DFT results

PBEsol ΔSCF on r2SCAN+rVV10 geometries run on dehydrated amorphous SiO₂ with strained, exposed Si sites and 1.4 free OH/nm², C atom (bonded to 3 H and O) of intact adsorbed SiMe3(OMe), coverage 0.69 × 10¹⁴ cm⁻² (remark: its lab check passed, but had no case like this; one small patch, and a learned potential made the glass; the surface is metastable, as it has a lower form) finished: core-level C 1s binding energy (from the vacuum level of the adsorbate-free surface, calibrated to one measured line) = 293.05 eV